Simulation summary

r2SCAN ΔSCF on r2SCAN+rVV10 geometries gives a Si atom (bonded to 2 H, and to O of the surface) of intact adsorbed SiH2 on amorphous SiO2 with 4.1 OH groups/nm² (coverage 0.69 per nm²) (remark: its lab check passed, but had no case like this; one small patch, and a learned potential made the glass; the surface is metastable, as it has a lower form; at best metastable, as a reacted form is lower) a core-level Si 2p3/2 binding energy (from the vacuum level of the adsorbate-free surface, calibrated to one measured line) of 106.16 eV, a core-level Si 2p3/2 binding-energy shift (relative to the substrate's own line) of -2.70 eV, an initial-state part of the Si 2p3/2 shift (relative to the substrate's own line) of -2.49 eV and a final-state (screening) part of the Si 2p3/2 shift (relative to the substrate's own line) of -0.21 eV.
PBE0-D3(BJ)//ωB97X-D3(BJ) predicts that gaseous W(CO)5 (name: pentacarbonyltungsten) (remark: not checked against measurements) has a vertical ionization energy of 8.42 eV, an adiabatic ionization energy of 8.35 eV, a vertical electron affinity of 2.01 eV, an adiabatic electron affinity of 2.26 eV and an anion vertical detachment energy of 2.40 eV.
rev-vdW-DF2 gives the reaction Al(CH3)(Cp)* → Al(Cp)* + CH3* on Al/Ni-terminated NiAl(110) a Al-C distance in the transition state (breaking bond) of 2.56 Å, a magnitude of the transition state's imaginary frequency (rigid slab) of 115 cm-1, a net Bader charge on the adsorbate in the transition state of 0.11 e and a zero-point correction to the forward barrier of 0.02 eV.
rev-vdW-DF2 predicts that the sublimation 1/2 In2(C6H12NO)2(Me)4(s) → InC8H18NO(g) (C6H12NO has SMILES CC([O-])=NC(C)(C)C) (molecular crystal, space group P-1, hypothetical packing copied from the Al analogue) (remark: this method missed its lab check on differences between like compounds; probably too high, as the crystal has no thermal expansion or disorder) has a sublimation entropy at 298 K and 1 bar of 219 J/(mol K).
transition-state theory on rev-vdW-DF2//r2SCAN+rVV10 gives the reaction Ru(tmm)(CO)3 → Ru(tmm)(CO)2* + CO (Ru(tmm)(CO)3 = tricarbonyl(trimethylenemethane)ruthenium) at a full inhibitor layer of bis(dimethylamino)dimethylsilane (bound by SiMe2(NMe2)2 + H* → SiC4H12N* + C2H7N; 1.8 per nm²) on amorphous Al2O3 with 7.2 OH per nm² (1.11 nm² cell, gas at 10 Pa) (remark: not checked against measurements; from a constrained structure, not a true saddle; one patch of a glass that a learned potential made; the slab has a lower form; with estimated vibrations) a log10 of the net rate per site in s⁻¹, ignoring competing reactions (150 °C) of -26.1, a log10 of the net rate per site in s⁻¹, ignoring competing reactions (250 °C) of -21.2 and a log10 of the net rate per site in s⁻¹, ignoring competing reactions (350 °C) of -17.8.
PBEsol predicts that rutile TiO2 with 1 Al for Ti and 1 F for O in 8 formula units (lowest arrangement found, (110) film clamped to the lattice of IrO2, space group Cm, the ideal rutile cell's axes a ≤ b) (remark: not checked against measurements; the cell is polar, so this may be a frozen ferroelectric's response; undoped rutile TiO2 comes out much too soft; includes local shifts around the defects) has an ionic polarization from formal charges of 38.3 μC/cm².
HSE06 ΔSCF on r2SCAN geometries predicts that an In atom (with a share of the trapped electrons; neighbours O at 2.13, 2.24 and 2.28 Å; nearest metal In at 2.94 Å; 1.91 Å from the defect) at an O vacancy (charge 0; the missing O was bonded to 4 In; nearest metals In at 1.9 Å, In at 2.1 Å, In at 2.2 Å, Ga at 3.3 Å and In at 3.6 Å) in a-InGaO (In:Ga = 1:2) (remark: not checked against measurements; a learned potential made the glass) has a core-level In 3d binding-energy shift (relative to its element's mean in the defect-free film) of -0.02 eV.
transition-state theory on rev-vdW-DF2//r2SCAN+rVV10 predicts that the reaction [C6H5N]H* + Ru(EtCp)(dmpd) → [C6H5N]Ru(EtCp)* + Hdmpd (Ru(EtCp)(dmpd) = (2,4-dimethylpentadienyl)(ethylcyclopentadienyl)ruthenium) at a full inhibitor layer of aniline (bound by aniline → C6H6N* + ½ H2; 1.9 per nm²) on bare Ru(0001) surface (1.57 nm² cell, gas at 10 Pa) (remark: not checked against measurements; with estimated vibrations) has a log10 of the net rate per site in s⁻¹, ignoring competing reactions (150 °C) of -13.1, a log10 of the net rate per site in s⁻¹, ignoring competing reactions (250 °C) of -10.8 and a log10 of the net rate per site in s⁻¹, ignoring competing reactions (350 °C) of -9.2.
r²SCAN gives Al substituting for Co at the Σ3 (112)[1-10] symmetric tilt grain boundary in fluorite CoSi2 (substituting for Co 1.2 Å from the boundary plane, one solute atom per 1.04 nm²) (remark: not checked against measurements) a segregation energy from a substitutional site in bulk CoSi2 (negative if bound) of -0.46 eV.
LDA predicts that antipolar orthorhombic (Pbca) ZrO2 with Ge on 6.25% of the cation sites, with the dopants filling adjacent cation planes in turn, normal to the polar phase's c axis (stress-free, Zr30Ge2O64 cell) (remark: not checked against measurements) has an energy relative to the polar Pca21 phase of 14.1 meV per formula unit.
r2SCAN + transition-state theory with a kT/h prefactor gives a Si dangling bond (backed by two Ge and one O) near the interface of HfO2/SiO2 on Si0.75Ge0.25(001) strained to Si (0.4 Å into the Si0.75Ge0.25 from interface 4, the lower (001) face of Si0.75Ge0.25 against SiO2, total charge 0, reaction: Si• + H2O → Si-OH + H) (remark: one path at one site in one model; the released atom ends up bonded, not free; not checked against measurements) a log10 of the zero-point-corrected forward rate per second (at 125 °C) of -6.7 and a log10 of the zero-point-corrected forward rate per second (at 400 °C) of 1.6.
HSE06 + transition-state theory with a kT/h prefactor gives ordinary Zn–O bond in the vicinity of the interface of amorphous Al2O3 on amorphous InGaZn4O7 (0.2 Å into the amorphous Al2O3 from interface 1, total charge 0, reaction: Zn-O + H2 → Zn-H + H-O) (remark: one path at one site in one model; not checked against measurements) a log10 of the zero-point-corrected forward rate per second (at 125 °C) of -7.8, a log10 of the zero-point-corrected forward rate per second (at 400 °C) of 0.9, a log10 of the zero-point-corrected reverse rate per second (at 125 °C) of 8.8 and a log10 of the zero-point-corrected reverse rate per second (at 400 °C) of 10.7.